First-principles data

r²SCAN gives a Ga atom (with a share of the trapped electrons; neighbours O at 1.90, 1.90 and 1.93 Å; nearest metal Ga at 2.44 Å; 1.62 Å from the defect) at an O vacancy (charge 0; the missing O was bonded to 2 Ga and 1 Zn; nearest metals Ga at 1.5 Å, Ga at 1.6 Å, Zn at 1.9 Å, Zn at 3.1 Å and Ga at 3.7 Å) in low-density a-InGaZnO₄ model with ρ = 5.24 g·cm⁻³ (remark: a learned potential made the glass) a change in atomic-sphere s occupancy Δns (same atom, with the defect minus without) of 0.09.